First-principles data

LDA+SOC run on tin silicide (Sn₂Si₃) (Imm2, #44) finished: D(E) averaged from about 0.2 eV below to about 0.2 eV above E_F = 0.074 states/eV per atom
hybrid DFT (HSE06) run on intermetallic NbMo₃Al₄ (Pm, #6) finished: D(E) averaged from about 0.2 eV below to about 0.2 eV above E_F = 0.330 states/eV per atom
AM05 run on PdTe2 (P-3m1) finished: D(E) averaged from about 0.2 eV below to about 0.2 eV above E_F = 0.495 states/eV per atom, Fermi-surface average of v_F = 6.742 10⁵ m/s
WC run on tungsten tantalum niobium carbide (WTaNb₂C₂) (P3m1, #156) finished: D(E) averaged from about 0.2 eV below to about 0.2 eV above E_F = 0.357 states/eV per atom
LAK run on intermetallic Mg₆CuZn (I4/mmm, #139) finished: D(E) averaged from about 0.2 eV below to about 0.2 eV above E_F = 0.330 states/eV per atom
hybrid DFT (HSE06) run on TiAu (P4/mmm) finished: D(E) averaged from about 0.2 eV below to about 0.2 eV above E_F = 0.896 states/eV per atom, Fermi-surface average of v_F = 5.625 10⁵ m/s
r2SCAN+SOC run on ReSSe (C2/m, #12) finished: D(E) averaged from about 0.2 eV below to about 0.2 eV above E_F = 0.769 states/eV per atom
HSEsol+SOC run on Sc₄PAsBi₂ (P2/m, #10) finished: D(E) averaged from about 0.2 eV below to about 0.2 eV above E_F = 0.190 states/eV per atom
DFT (LDA) run on Lu₃TeS₂ (P-3m1, #164) finished: D(E) averaged from about 0.2 eV below to about 0.2 eV above E_F = 0.512 states/eV per atom
rVV10 run on Zr₃Te₅Se (R3, #146), fixed Pt₃Te₅Se cell finished: D(E) averaged from about 0.2 eV below to about 0.2 eV above E_F = 0.379 states/eV per atom
WC run on intermetallic Nb₃Ru (Fm-3m, #225) finished: D(E) averaged from about 0.2 eV below to about 0.2 eV above E_F = 0.533 states/eV per atom, Fermi-surface average of v_F = 5.439 10⁵ m/s, total-energy difference E − E_P4/mmm = 4.83 meV atom⁻¹
DFT (r2SCAN) run on Ba2Zn2SiSn (P-6m2) finished: D(E) averaged from about 0.2 eV below to about 0.2 eV above E_F = 0.242 states/eV per atom, Drude ħω_p (rms average over x, y and z) = 2.093 eV, ω_p (basal plane) = 2.443 eV, ħω_p,c = 1.100 eV, bulk resistivity × MFP, directional mean = 56.97 10⁻¹⁶ Ω m², ab-plane ρ × λ = 43.87 10⁻¹⁶ Ω m²
MGGAC run on intermetallic Ru₂GaAl (Fm-3m, #225) finished: D(E) averaged from about 0.2 eV below to about 0.2 eV above E_F = 0.792 states/eV per atom, Fermi-surface average of v_F = 5.182 10⁵ m/s
DFT (r2SCAN) run on titanium copper boride (TiCuB) (Cmcm, #63) finished: D(E) averaged from about 0.2 eV below to about 0.2 eV above E_F = 0.328 states/eV per atom
DFT (r2SCAN) run on fluorite-type PtSn₂, ε_biax = -2.4% in the (110) plane finished: D(E) averaged from about 0.2 eV below to about 0.2 eV above E_F = 0.314 states/eV per atom, Fermi-surface average of v_F = 8.942 10⁵ m/s, E_strain = 9.330 meV atom⁻¹, mean in-plane normal stress in the tension-positive convention = -2.886 GPa
rev-vdW-DF2+SOC run on Mn2FeGa (F-43m) (remark: doubtful) finished: D(E) averaged from about 0.2 eV below to about 0.2 eV above E_F = 1.010 states/eV per atom, max. atomic spin moment m_s = 2.466 Bohr magnetons, maximum magnitude of the site-projected orbital moment = 0.032 Bohr magnetons